First-principles data

| crystal | space group | method | result |
|---|---|---|---|
| NbCs2F7 | C2/c | r2SCAN meta-GGA | absolute value of eQV_zz/h at the niobium nucleus 59.7 MHz; highest pure quadrupole resonance frequency of niobium 9.27 MHz |
| GaIn2F5 | I4mm | r2SCAN+rVV10 | absolute value of eQV_zz/h at the gallium nucleus 6.22 MHz; highest pure quadrupole resonance frequency of gallium 3.11 MHz |
| C14H8BrFe2NO6S2 | P-1 | r2SCAN+rVV10 | absolute value of eQV_zz/h at the bromine nucleus 549 MHz; highest pure quadrupole resonance frequency of bromine 275 MHz |
| MnN2Br2 | C2/m | r2SCAN+rVV10 | absolute value of eQV_zz/h at the nitrogen nucleus 5.67 MHz; highest pure quadrupole resonance frequency of nitrogen 4.26 MHz; principal EFG component Vzz at the Br site -2.84 ×10²¹ V/m²; electric field gradient asymmetry η at the bromine nucleus 0.11; absolute value of eQV_zz/h at the bromine nucleus 21.2 MHz; highest pure quadrupole resonance frequency of bromine 10.6 MHz |
| NaCoZr2F11 | C2/m | r2SCAN+U | absolute value of eQV_zz/h at the cobalt nucleus 93.8 MHz; highest pure quadrupole resonance frequency of cobalt 19.9 MHz; principal EFG component Vzz at the Zr site 6.00 ×10²¹ V/m²; electric field gradient asymmetry η at the zirconium nucleus 0.89; absolute value of eQV_zz/h at the zirconium nucleus 25.5 MHz; highest pure quadrupole resonance frequency of zirconium 6.88 MHz |
| Ta4RuCo2Se12 | C2/m | r2SCAN+rVV10 | absolute value of eQV_zz/h at the ruthenium nucleus 130 MHz; highest pure quadrupole resonance frequency of ruthenium 38.9 MHz |
| Y5RuBi2 | Pnma | r2SCAN+rVV10 | absolute value of eQV_zz/h at the bismuth nucleus 110 MHz; highest pure quadrupole resonance frequency of bismuth 16.9 MHz |
| IrZnSr2O6 | P-1 | r2SCAN meta-GGA | absolute value of eQV_zz/h at the zinc nucleus 3.89 MHz; highest pure quadrupole resonance frequency of zinc 1.17 MHz |